Computed values

formula & symmetry & theory & density of states within about 0.2 eV of the Fermi level [states/eV per atom] \\
\hline
TiSe & #194 & PBEsol & 0.582 \\